DFT results

With PBEsol, we obtain for a Hf dopant on a Ti site in rhombohedral Ti2CO (R-3m, #166) (7.14% Hf) a DOS within ~0.4 eV of EF of 0.387 states/eV per atom.
Calculations on a Ge dopant on a Si site (5-fold site) in monoclinic CaIn2Si2 (P2, #3) (1 in 12) with r2SCAN yield a DOS within ~0.4 eV of EF of 0.177 states/eV per atom.
Calculations on PdPt3Hg2Te6 (P-3m1) with PW91 yield a DOS within ~0.4 eV of EF of 0.277 states/eV per atom and an alloy formation enthalpy from the P-3m1 parent compounds Pt2HgTe3 and Pd2HgTe3 of 0.586 meV atom⁻¹.
Calculations on orthorhombic LaY2Se3 (Immm, #71) with PBEsol yield a DOS within ~0.4 eV of EF of 0.525 states/eV per atom, a Drude plasma energy ħω_p averaged over directions of 5.476 eV, a product of resistivity and electron mean free path, averaged over directions of 12.11 10⁻¹⁶ Ω m² and an alloy formation enthalpy from the Fm-3m parent compounds LaSe and YSe of 10.09 meV atom⁻¹.
Calculations on P substituting for S (next to 6 Mo) in TiMoCS (P-6m2) (12.5% P) with PBE yield a DOS within ~0.4 eV of EF of 0.487 states/eV per atom.
With r²SCAN+SOC, we obtain for orthorhombic IrCu5Al6 (Pmmm, #47) a DOS within ~0.4 eV of EF of 0.219 states/eV per atom.
Calculations on a Zn dopant on a Si site (site 2 of 4) in monoclinic TiPt3Si4 (Pm, #6) (1 in 16) with PBE yield a DOS within ~0.4 eV of EF of 0.504 states/eV per atom.
Calculations on a Sb dopant on a Si site (site 4 of 8) in orthorhombic ZrTi2TaSi8 (Pmm2, #25) (3.12% Sb) with PBEsol yield a DOS within ~0.4 eV of EF of 0.383 states/eV per atom.
With PBEsol, we obtain for tetragonal HfZr2TiN4 (P4/mmm, #123) a DOS within ~0.4 eV of EF of 0.407 states/eV per atom.
Calculations on monoclinic SbOBr3 (C2/m, #12) with rev-vdW-DF2 (remark: doubtful: the average over energy may be far from the value at the Fermi level itself, and can even change the other way) yield a DOS within ~0.4 eV of EF of 0.422 states/eV per atom.
Calculations on monoclinic Ti2PtNiSi2 (P21/m, #11) with WC yield a DOS within ~0.4 eV of EF of 0.509 states/eV per atom.
With revTPSS, we obtain for tetragonal LaIrSi3 (I4mm, #107) a DOS within ~0.4 eV of EF of 0.313 states/eV per atom.
Calculations on rhombohedral IrCo2Ni2Al5 (R3m, #160) with PBEsol yield a DOS within ~0.4 eV of EF of 0.530 states/eV per atom, a spin polarization near the Fermi level of -7.80 % and a maximum local spin moment of 0.551 μ_B.
Calculations on a neutral In vacancy (site 1 of 3) in In7Bi (P-6m2) (24-atom cell) with PBEsol yield a DOS within ~0.4 eV of EF of 0.532 states/eV per atom.
With GFN1-xTB (tight binding), we obtain for orthorhombic NbW2MoSe8 (Pmm2, #25) a DOS within ~0.4 eV of EF of 0.345 states/eV per atom.
Calculations on a Ge dopant on a Si site in FeB-type titanium monosilicide (25% Ge) with PBE yield a DOS within ~0.4 eV of EF of 0.431 states/eV per atom.